Calculated properties

Q: What does HSE06 (partly with r²SCAN force constants) + T-matrix and Boltzmann transport give for phosphorus substituting for arsenic (P_As) in zinc-blende boron arsenide (neutral) (remark: the same calculation in r2SCAN missed its lab check)?
A: The defect concentration at which κ_latt(300 K) is 10% below its defect-free value is 9.5e+17 cm^-3 and the defect concentration at which κ_latt(300 K) is 50% below its defect-free value is 1.1e+19 cm^-3.

Q: What does HSE06 on r²SCAN geometries give for a Ga atom (bonded to 5 O; 3.89 Å from the defect) at an O vacancy holding one H (charge +1; as H on metal; the missing O was bonded to 2 In and 1 Zn; nearest metals In at 2.1 Å, In at 2.1 Å, Zn at 2.3 Å, Ga at 2.9 Å and Zn at 3.1 Å) in amorphous InGaZnO4 (remark: such values missed their lab check; a learned potential made the glass; the structure isn't a minimum in HSE06)?
A: The ⁷¹Ga quadrupolar coupling constant C_Q is 14.6 MHz.

Q: What does HSE06-D3(BJ)//r²SCAN+rVV10 give for the reaction O-H* + MoO2(acac)2 → O-MoO2(acac)* + Hacac (MoO2(acac)2 = bis(acetylacetonato)dioxomolybdenum) on β-Si3N4(0001) with 6.0 OH and 6.0 NH per nm² (1.50 nm² cell) (remark: not checked against measurements; the slab has a lower form)?
A: The reaction energy from the separated reactants to the adsorbed products is -1.14 eV, the reaction energy between isolated reactants and isolated products is -0.53 eV and the E_des of the gaseous product is 0.60 eV.

Q: What does ωB97X-D3(BJ) give for the transition state of the gas-phase silylation Rh(CH2CHCH2)3 + SiH2Cl2 → Rh(CH2CHCH2)2(SiHCl2) + CH3CHCH2 (singlet path)?
A: The imaginary-mode wavenumber (magnitude) is 815 cm^-1, the length of the extra rhodium-hydrogen bond connecting the two reaction partners is 1.57 angstrom, the MBO(Rh–H) for the additional bond between reactants 1 and 2 is 0.50, the length of the extra carbon-silicon bond connecting the two reaction partners is 2.84 angstrom, the MBO(C–Si) for the additional bond between reactants 1 and 2 is 0.14 and the Σq_Hirshfeld (atoms of reactant 1) is 0.17 e.

Q: What does r²SCAN with semicore states give for an O atom (bonded to 3 In and 1 Ga at 1.81 to 2.61 Å) in a-In–Ga–Zn–O with cation ratio In:Ga:Zn = 3:2:1 (defect-free, quenched sample 1) (remark: such values missed their lab check; a learned potential made the glass)?
A: The nuclear quadrupole coupling constant C_Q of ¹⁷O is -3.08 MHz.

Q: What does DFT-r2SCAN give for N on O's site next to P on Si's site in alpha-quartz SiO2 [P3221] (charge +1, C1 symmetry, atom: the defect's N, with 1 P and 1 Si as neighbours)?
A: The on-site IFC along the stiffest principal axis (rest of the lattice fixed) is 51.2 eV/Å², the on-site IFC (intermediate axis, other atoms fixed) is 10.4 eV/Å² and the on-site force constant along the softest direction (all other atoms fixed) is 6.67 eV/Å².

Q: What does r²SCAN ΔSCF on HSE06 geometries give for an O atom (bonded to 2 Si at 1.62 to 1.64 Å with an angle of 148°; 4.3 Å from the defect's centre; 1.0 Å into the amorphous SiO2 from the interface) at interstitial H (charge +1; 2.6 Å into the Si from the interface) in a stack of SiO2 on Si(111) (remark: atoms' shifts narrowly missed their lab check; one small model of the interface)?
A: The ΔBE (O 1s, same atom, with defect minus without) is 0.34 eV.

Task: estimate the CCSD(T)//PBE0-D3(BJ) result for the gas-phase reaction IrCl(CO)2 + H2 → IrH(CO)2 + HCl (remark: not checked against measurements; the saddle lies below the separated products; oxidative addition wasn't searched).
Answer: enthalpy of activation at 298 K (one step, relative to separated reactants) 41.2 kJ/mol

Task: estimate the PBE0-D4//rev-vdW-DF2 result for solid Ru(C12H17O)(C5Me5) (C12H17O has SMILES C=C(C)C=C1C=C([O-])CC(C)(C)C1) (molecular crystal, space group P21/c, 4 formula units per primitive cell) (remark: the same calculation in rev-vdW-DF2 missed its lab check on differences between like compounds).
Answer: E_sub (no ZPE or thermal corrections) 113.8 kJ/mol, sublimation enthalpy at 298 K from the static energy with a −2RT correction 108.9 kJ/mol and DFT-D4 dispersion term in the electronic sublimation energy 117.3 kJ/mol

Task: estimate the RPBE//rev-vdW-DF2 result for MoI* → Mo* + I* on Mo(321).
Answer: activation energy from the adsorbed reactant 0.21 eV

Task: estimate the DFT-PBEsol result for O-deficient, Mn-doped monoclinic ZrO2 (P21/c), 6.25% of cation sites holding Mn and 3.12% of O sites empty for charge neutrality (stress-free, one quasi-random Zr30Mn2O62 cell) (remark: not checked against measurements).
Answer: pseudocubic lattice parameter, shortest axis 5.137 angstrom, pseudocubic lattice parameter b_pc, with a_pc ≤ b_pc ≤ c_pc 5.198 angstrom and pseudocubic long-axis length 5.298 angstrom

Q: What does RPBE//rev-vdW-DF2 give for an adsorbed layer of carbon atoms on ScSi(010) (Sc/Si-terminated, unit cell with c < a < b) (1.16 nm² cell) (remark: not checked against measurements; the surface itself rearranges; may be far too high, as forms that rebuild the surface were set aside)?
A: The average formation energy per adsorbate with respect to CH4 and H2 gases, 10.3 adsorbates/nm² is 2.44 eV.

Task: estimate the rev-vdW-DF2 result for CH3OH* dissociation to CH2OH* + H* on Si-terminated RhSi(011), a MnP-type structure indexed with b < a < c (remark: this method missed its lab check).
Answer: activation energy from the adsorbed reactant 1.40 eV and apparent activation barrier, referenced to the gas-phase reactant 0.51 eV

Q: What does DFT-r2SCAN give for Ni-doped polar orthorhombic Hf0.5Zr0.5O2 (Pca2₁) with Ni on 9.38% of cation sites and charge-compensating vacancies on 4.69% of O sites (stress-free, one quasi-random Zr15Hf14Ni3O61 cell, single domain, axis 1 the long one and 3 along the polarization as counted from fluorite) (remark: not checked against measurements)?
A: The piezoelectric charge constant d33 is -1.6 pm/V, the piezoelectric charge constant d31 is -0.3 pm/V, the piezoelectric charge constant d32 is -1.7 pm/V, the piezoelectric charge constant d15 is 0.5 pm/V, the piezoelectric charge constant d24 is 16.3 pm/V and the d33,f with in-plane substrate clamping, along c is -2.32 pm/V.

Q: What does RPBE ΔSCF on r²SCAN+rVV10 geometries give for an I atom (bonded to Hf, and to 3 Ru of the surface; one of 2 alike) of intact adsorbed HfI4 on clean Ru(0001) (coverage 0.99 per nm²) (remark: its lab check passed, but had no case like this; partly dissociated, with a bond stretched by over 18%)?
A: The I 3d5/2 core-level binding energy relative to E_F (calibrated against one experimental peak) is 620.34 eV.

Task: estimate the ωB97M-V/SMD//B3LYP-D4 result for TS2 for Al–N bond cleavage in Al(OH)2(H2O)-NHAl(OH)2(H2O) (AlN cluster model) by aqueous HF2⁻ (3 further explicit waters, etchant at 1 mol/L, a path on which the metal first binds the new group; at this point: Al-F forms).
Answer: Al-N WBO (bond to leaving group) 0.47, IAO charge on the central Al atom 1.57 e, leaving-nitrogen IAO charge -1.06 e and Wiberg bond index of the forming Al–F bond 0.10